Computed values

Sn incorporated on the P sublattice in monoclinic BaSiP2O8 (#12) (1/8 substitution) was studied in PET-OMat-S (machine-learned potential), where its substitution energy equals 5.9 eV.
Within PET-MAD-S 1.6 (machine-learned potential), Ti incorporated on the Hf sublattice (next to 10 Hf and 2 In) in hexagonal InHf5 (#189) (1/30 substitution) is found to have a substitution energy of 0.1 eV.
W substituting for Te in α-TeO2 (P41212) (1 in 8) was studied in SCAN+rVV10 (remark: doubtful: it includes the strain energy of another functional's geometry), where its substitution energy equals -0.7 eV.
Si incorporated on the Al sublattice in tetragonal AlZn4Cu3Y2 (#115) (1/4 substitution) was studied in r2SCAN+SOC (remark: doubtful: it includes the strain energy of another functional's geometry), where its substitution energy equals 0.0 eV.
Within PET-MAD-S 1.6 (machine-learned potential), P incorporated on the Te sublattice (8-fold site) in tetragonal Ni6GeTe2 (#107) (1/8 substitution) is found to have a substitution energy of -1.1 eV.
Pt incorporated on the Sb sublattice (site 1 of 2) in hexagonal GST-147 (1/16 substitution) was studied in DFT-LDA (remark: doubtful: it includes the strain energy of another functional's geometry), where its substitution energy equals 0.4 eV.
Within PET-OMat-S (machine-learned potential), La incorporated on the Ta sublattice in Heusler AlCo2Ta (1/8 substitution) is found to have a substitution energy of 1.9 eV.
Cu incorporated on the Fe sublattice (8-fold site) in hexagonal Fe5Si3 (#193) (1/20 substitution) was studied in r2SCAN meta-GGA, where its substitution energy equals 0.8 eV.